First-principles data

Within HSE06 ΔSCF on r2SCAN+rVV10 geometries, a surface Hf atom (bonded to 6 O; 2.1 Å below the surface's top heavy atom; one of 3 alike) of hydroxylated monoclinic HfO2(-111), with 2.3 terminal OH, 2.3 bridging OH and 2.3 H2O per nm² (remark: its lab check passed, but had no case like this; less sure for a transition metal in a compound) is found to have a binding energy offset of the hafnium 4f7/2 photoemission peak from the substrate's own peak of 0.30 eV.